First-principles data

Formula	Space group	Case	Method	Result
cesium gold hydride (Cs2AuH5)	I4mm, #107	(100) slab, slab thickness = 6.2 Å	HSE	computed direct gap Eg,dir 2.821 eV
ScGeO	P4/nmm, #129	Se atom occupying an O lattice site (Se_O), on 1 of 8 sublattice sites	r²SCAN	substitutional energy 6.6 eV